DFT results

chalcopyrite ZnSiSb2 was studied in PET-MAD-S 1.6 (machine-learned potential), where its E_form equals -0.03 eV/atom.
RuRhAu2 in #119 was studied in OFR2, where its E_form equals 0.32 eV/atom.
TiCr5Ga2 in P-4m2 was studied in vdW-DF-cx (remark: doubtful: it includes the strain energy of another functional's geometry), where its E_form equals -0.10 eV/atom.
Within HSE, MgSrCu2 in P63/mmc (remark: doubtful: it includes the strain energy of another functional's geometry) is found to have an E_form of -0.07 eV/atom.